Task: estimate the r2SCAN on HSE06 geometries result for substitutional calcium on the gallium site (Ca_{Ga}) in beta-gallia (charge +1, spin 1, on the Ga site with 6 O at a mean 2.00 Å, about C1 symmetry, nucleus: Ga with 4 O at 1.81 to 1.91 Å, 1.91 Å from the atom with the most spin) (remark: the isotropic part lacks core polarization; in a test radical the isotropic part was over 25% off the all-electron value).
Answer: isotropic hyperfine parameter a(⁶⁹Ga) -37.8 MHz and axial hyperfine coupling constant b of ⁶⁹Ga (with A∥ = a + 2b) 0.77 MHz

Task: estimate the HSE06 hybrid DFT result for the calcium-sulfur pair (Ca_{Ga}–S_{N}) in wurtzite gallium(III) nitride (charge +1, spin 1/2, about Cs symmetry, nucleus: Ga with 4 N at 1.92 to 1.95 Å, 1.95 Å from the atom with the most spin, mean of 2 alike) (remark: the isotropic part lacks core polarization).
Answer: isotropic hyperfine parameter a(⁶⁹Ga) -97.7 MHz and axial hyperfine coupling constant b of ⁶⁹Ga (with A∥ = a + 2b) 1.16 MHz